Calculations on Na3NdEr2Se6 in C2/m, #12 with r²SCAN+rVV10 shifted to the HSE06 gap yield a long-wavelength index of refraction of 2.37, an optical permittivity ε_opt of 5.62, an index of refraction n for 589 nm light of 2.53, a long-wavelength refractive-index anisotropy of 0.135, a birefringence Δn at 589 nm of 0.184 and a V_d of 11.

Calculations on La2S3 in I-42d, #122 with r²SCAN+rVV10 yield an average partial charge on lanthanum by Bader partitioning of 1.90 e and an average partial charge on sulfur by Bader partitioning of -1.27 e.

Calculations on Sr12MgAg6 in Im-3, #204 with DFT (r2SCAN) yield a spontaneous magnetization of 0.003 T and a P(E_F) of 6 %.

Calculations on Y2CuAu3Ge4 in P-4m2, #115 with DFT (r2SCAN) yield an ε″ (interband, 3 eV) of 13 and an ε″ (interband, 5 eV) of 8.0.

With DFT (r2SCAN), we obtain for VIr in Cmmm a reflectance dip wavelength of 610 nm and a reflectivity at the dip of 61 %.

Calculations on ScSnMoO6 in P4_2nm, #102 with r²SCAN+U yield a compression modulus of 213 GPa.

With r²SCAN+rVV10, we obtain for K5AtCl4 in R-3m, #166 a m_e* (∥ ab) of 0.42 mₑ and an electron effective mass along the c axis of 0.40 mₑ.

Calculations on Ba2CuAg3Sb4 in P-4m2, #115 with r²SCAN+rVV10 yield a N(E_F) including spin-orbit coupling of 0.32 per eV per atom.

With DFT (r2SCAN), we obtain for La2CuAu in Amm2 an ε″ (interband, 3 eV) of 7.5 and an ε″ (interband, 5 eV) of 5.0.

With DFT (r2SCAN), we obtain for Ni2TeS in I-42d, #122 a NN Ni–S separation of 2.12 angstrom and a NN Ni–Te separation of 2.54 angstrom.

With DFT (r2SCAN), we obtain for CaPb2UO6 in P2_1/c, #14 a principal EFG component V_zz at the Ca site of -2.30 ×10²¹ V/m², an electric field gradient asymmetry η at the calcium nucleus of 0.76, a Ca quadrupolar coupling magnitude of 2.27 MHz, a frequency of the uppermost Ca NQR line of 0.457 MHz, a principal EFG component V_zz at the Pb site of -13.7 ×10²¹ V/m² and an electric field gradient asymmetry η at the lead nucleus of 0.15.

Calculations on Cs3KMn2Br8 in P-3m1, #164 with hybrid DFT (HSE06) yield a magnitude of the largest Mn magnetic moment within atomic spheres of 4.38 Bohr magnetons.

Calculations on V2MoIn in P4/mmm, #123 with DFT (r2SCAN) yield a ρλ along the worst axis of 75.8 ×10⁻¹⁶ Ω m².

Calculations on PtAu2Sn8 in C2/m with DFT (r2SCAN) yield a NN Pt–Sn separation of 2.66 angstrom and a NN Au–Sn separation of 2.77 angstrom.

With r²SCAN+rVV10, we obtain for Ba2CaPd3Bi4 in P-4m2, #115 a DOS at the Fermi level of 0.45 per eV per atom.

Calculations on La6Co3Ag in P2_1/m, #11 with DFT (r2SCAN) yield a number of 5d electrons per lanthanum atom in filled states of 2.3, a band center ε_5d − E_F of occupied La states of -1.59 eV, a number of 4f electrons per lanthanum atom in filled states of 0.2, a band center ε_4f − E_F of occupied La states of -1.36 eV, a number of 3d electrons per cobalt atom in filled states of 8.0 and a band center ε_3d − E_F of occupied Co states of -1.53 eV.